According to ωB97M-V/C-PCM//B3LYP-D4, the aqueous oxidation of the Si-Ge bond of SiH2(GeH3)-GeH3 (a cluster model of SiGe) by H2O2 (1 further explicit water, etchant at 1 mol/L, one-step oxidation) (remark: this method missed its lab check; ωB97M-V's barriers for Ge and SiGe are far above those from measured etch rates) has a Gibbs free energy barrier at 25 °C (largest rise from the reactants or any preceding minimum) of 148.2 kJ/mol and a base-10 logarithm of the per-bond Eyring rate in s⁻¹ at 25 °C and an etchant concentration of 1 mol L⁻¹ of -13.2.
According to LC-ωPBE-D3(BJ)/SMD//B3LYP-D4, aqueous Si–Si bond cleavage in SiHF2-SiH3 (a cluster model of silicon) by H2O with the assistance of NH3 (3 additional explicit water molecules, 1 M etchant, associative mechanism) (remark: this method missed its lab check) has a Gibbs free energy barrier at 25 °C (largest rise from the reactants or any preceding minimum) of 70.2 kJ/mol and a base-10 logarithm of the per-bond Eyring rate in s⁻¹ at 25 °C and an etchant concentration of 1 mol L⁻¹ of 0.5.
According to LC-ωPBE-D3(BJ)/SMD//B3LYP-D4, the oxidation of the Ge–Si bond in GeH3-SiH3 (a cluster model of SiGe) by aqueous H2O2 in the presence of F⁻ (extra explicit H2O: 3, etchant: 1 M and preassociated, oxidation: multistep) (remark: this method missed its lab check; ωB97M-V's barriers for Ge and SiGe are far above those from measured etch rates) has a Gibbs free energy barrier at 25 °C (largest rise from the reactants or any preceding minimum) of 135.8 kJ/mol and a log10 of the Eyring rate constant per bond (s⁻¹) at 25 °C and 1 M preassociated etchant of -11.0.
At the LC-ωPBE-D3(BJ)/SMD//B3LYP-D4 level, the aqueous cleavage of the Si-N bond of Si(NH2)2F-NHSiH3 (a cluster model of silicon nitride) by H2PO4⁻ (3 further explicit waters, etchant at 1 mol/L, associative path) (remark: this method missed its lab check; probably overstates the barrier, as another protonated group would leave first; rough, as its top isn't a saddle; B3LYP-D4 and ωB97M-V disagree, so the saddle may be misplaced; ωB97M-V's Si-N barriers are far below those from measured etch rates) shows an overall free-energy barrier ΔG‡ (25 °C, largest climb from the reactants or any earlier minimum, even an off-pathway one) of 72.9 kJ/mol and a base-10 logarithm of the per-bond Eyring rate in s⁻¹ at 25 °C and an etchant concentration of 1 mol L⁻¹ of 0.0.
At the PBE0-D3(BJ)/SMD//B3LYP-D4 level, aqueous Si–Si bond cleavage in Si(SiH3)2F-SiH3 (a cluster model of silicon) by H2O with the assistance of H3PO4 (plus 3 explicit H2O, etchant conc. 1 M, proceeding associatively on a path other than the lowest found) (remark: this method missed its lab check) shows a Gibbs free energy barrier at 25 °C (largest rise from the reactants or any preceding minimum) of 118.9 kJ/mol.
According to ωB97M-V/C-PCM//B3LYP-D4, germanium-silicon bond oxidation by an aqueous etchant of H2O2 plus HCl in the GeH(OH)2-SiH3 cluster used to model SiGe (extra explicit H2O: 3, etchant: 1 M and preassociated, oxidation: multistep) (remark: this method missed its lab check; ωB97M-V's barriers for Ge and SiGe are far above those from measured etch rates) has a Gibbs free energy barrier at 25 °C (largest rise from the reactants or any preceding minimum) of 56.0 kJ/mol and a log10 of the Eyring rate constant per bond (s⁻¹) at 25 °C and 1 M preassociated etchant of 3.0.
At the ωB97M-V/C-PCM//B3LYP-D4 level, Si-H scission by F⁻ (aq., SiH(SiH3)2-H cluster for Si) (no added explicit waters, c(etchant) = 1 mol dm⁻³, via an associative pathway) (remark: this method missed its lab check; rough, as its top isn't a saddle; with so few waters the barrier may be far off) shows a Gibbs free energy barrier at 25 °C (largest rise from the reactants or any preceding minimum) of 89.0 kJ/mol and a base-10 logarithm of the per-bond Eyring rate in s⁻¹ at 25 °C and an etchant concentration of 1 mol L⁻¹ of -2.8.
According to LC-ωPBE-D3(BJ)/SMD//B3LYP-D4, the aqueous cleavage of the Ge-Ge bond of Ge(SiH3)2(OH)-GeH3 (a cluster model of SiGe) by OH⁻ (3 further explicit waters, etchant at 1 mol/L, associative path) (remark: this method missed its lab check; ωB97M-V's barriers for Ge and SiGe are far above those from measured etch rates) has a Gibbs free energy barrier at 25 °C (largest rise from the reactants or any preceding minimum) of 93.9 kJ/mol and a base-10 logarithm of the per-bond Eyring rate in s⁻¹ at 25 °C and an etchant concentration of 1 mol L⁻¹ of -3.7.
At the DLPNO-CCSD(T)/CBS//B3LYP-D4 plus ωB97M-V/SMD solvation level, aq. HO2⁻ oxidation of Si(SiH3)(OH)2-SiH3 (Si-Si bond, Si cluster model) (oxidation via a stepwise pathway, no additional explicit solvent water, etchant at 1 M) (remark: this method missed its lab check; with so few waters the barrier may be far off) shows a Gibbs free energy barrier at 25 °C (largest rise from the reactants or any preceding minimum) of 30.3 kJ/mol and a base-10 logarithm of the per-bond Eyring rate in s⁻¹ at 25 °C and an etchant concentration of 1 mol L⁻¹ of 7.5.
According to ωB97M-V/C-PCM//B3LYP-D4, the aqueous cleavage of the Ti-N bond of Ti(OH)3-NHTi(OH)3 (a cluster model of the oxidised surface of a nitride of Ti) by OH⁻ (3 further explicit waters, etchant at 1 mol/L, hydrolysis) (remark: this method missed its lab check; the metal has fewer neighbors than in many solids, so may react far more easily than its film; the metal may hold too few waters; ωB97M-V's barriers on metals are below measured ones; forms with a further bridge, which can be much lower, were left out) has a Gibbs free energy barrier at 25 °C (largest rise from the reactants or any preceding minimum) of 10.4 kJ/mol and a base-10 logarithm of the per-bond Eyring rate in s⁻¹ at 25 °C and an etchant concentration of 1 mol L⁻¹ of 11.0.
According to ωB97M-V/SMD//B3LYP-D4, the aqueous oxidation of the Ge-Ge bond of Ge(GeH3)3-GeH3 (a cluster model of germanium) by ClO⁻ (3 further explicit waters, etchant at 1 mol/L, one-step oxidation) (remark: this method missed its lab check; only the oxidant's O transfer was searched, and its Cl transfer may be much faster; ωB97M-V's barriers for Ge and SiGe are far above those from measured etch rates) has a Gibbs free energy barrier at 25 °C (largest rise from the reactants or any preceding minimum) of 111.9 kJ/mol, a base-10 logarithm of the per-bond Eyring rate in s⁻¹ at 25 °C and an etchant concentration of 1 mol L⁻¹ of -6.8 and a log k_2 (Eyring, per bond, k_2 in M⁻¹ s⁻¹, 25 °C, infinite dilution) of -6.8.
At the LC-ωPBE-D3(BJ)/SMD//B3LYP-D4 level, the Ge–H bond of Ge(SiH3)3–H, a SiGe cluster model, cleaved by water with NH3 assisting, in water (reactants plus 3 explicit H2O, etchant conc. 1 M, direct non-adduct route) (remark: this method missed its lab check; ωB97M-V's barriers for Ge and SiGe are far above those from measured etch rates) shows a Gibbs free energy barrier at 25 °C (largest rise from the reactants or any preceding minimum) of 144.9 kJ/mol and a base-10 logarithm of the per-bond Eyring rate in s⁻¹ at 25 °C and an etchant concentration of 1 mol L⁻¹ of -12.6.
At the r2SCAN-D4/SMD//B3LYP-D4 level, the NH3-assisted hydrolysis of the Si–H bond in Si(OH)3-H in aqueous solution (plus 3 explicit H2O, etchant conc. 1 M, proceeding associatively on a path other than the lowest found) (remark: this method missed its lab check) shows a Gibbs free energy barrier at 25 °C (largest rise from the reactants or any preceding minimum) of 59.4 kJ/mol.
At the r2SCAN-D4/SMD//B3LYP-D4 level, Mo–O bond cleavage in MoO2(OH)-OMoO2OH (a cluster model of MoO3) by Cl⁻ in aqueous solution (pathway other than the lowest located, new ligand first coordinates at the metal center, 3 additional waters treated explicitly, 1 molar etchant) (remark: this method missed its lab check; the metal has fewer neighbors than in many solids, so may react far more easily than its film; the metal may hold too few waters; ωB97M-V's barriers on metals are below measured ones; forms with a further bridge, which can be much lower, were left out) shows a Gibbs free energy barrier at 25 °C (largest rise from the reactants or any preceding minimum) of 37.0 kJ/mol.
At the ωB97M-V/SMD//B3LYP-D4 level, the wet-chemical oxidation of silicon by an aqueous NH3/H2O2 mixture as modeled at the Si-Si bond of the SiH(SiH3)F-SiH3 cluster (extra explicit H2O: 3, etchant: 1 M and preassociated, oxidation: multistep) (remark: this method missed its lab check) shows a Gibbs free energy barrier at 25 °C (largest rise from the reactants or any preceding minimum) of 35.8 kJ/mol and a log10 of the Eyring rate constant per bond (s⁻¹) at 25 °C and 1 M preassociated etchant of 6.5.
According to r2SCAN-D4/SMD//B3LYP-D4, the aqueous cleavage of the Si-C bond of SiF3-CH2CH2SiH3 (a cluster model of SiC or SiCO) by acid hydrolysis with H3O⁺ (3 further explicit waters, etchant at 1 mol/L, associative path) (remark: this method missed its lab check; probably too high, as the hydronium must stay beside the bond) has a Gibbs free energy barrier at 25 °C (largest rise from the reactants or any preceding minimum) of 161.1 kJ/mol and a base-10 logarithm of the per-bond Eyring rate in s⁻¹ at 25 °C and an etchant concentration of 1 mol L⁻¹ of -15.4.